Computed values

| Compound | Symmetry | Functional | Remark | Highest-frequency Γ mode without LO–TO splitting [1/cm] |
|---|---|---|---|---|
| C2H6BaN8O4 | C2/c, monoclinic | r2SCAN+rVV10 | without LO-TO splitting | 3554 |
| CrRh2Te4 | C2/m, monoclinic | r²SCAN | without LO-TO splitting | 209 |
| NASICON-type NaZr2(PO4)3 | - | r²SCAN | without LO-TO splitting | 1210 |
| Rb3Mn2Cl7 | I4/mmm, tetragonal | r2SCAN+U+rVV10 | without LO-TO splitting | 255 |
| Sr3Mn2ZrO9 | P-3m1, trigonal | r2SCAN+U | has imaginary modes; without LO-TO splitting | 840 |
| Zn2InO2(PO4) | C2/c, monoclinic | r²SCAN | has imaginary modes; without LO-TO splitting | 1085 |
| BaAu2SiSeS3 | P1, triclinic | r2SCAN+rVV10 | without LO-TO splitting | 504 |
| AgPtCl2F4 | C2/m, monoclinic | r²SCAN | has imaginary modes; without LO-TO splitting | 555 |
| KTl2MoF6 | Fm-3m, cubic | r2SCAN+U | has imaginary modes; without LO-TO splitting | 545 |
| Pd2In2O7 | Fd-3m, cubic | r²SCAN | without LO-TO splitting | 720 |
| hexagonal Na3Sb | P63/mmc, hexagonal | r2SCAN+rVV10 | without LO-TO splitting | 206 |
| K2NaTlF6 | Fm-3m | r²SCAN | has imaginary modes; without LO-TO splitting | 511 |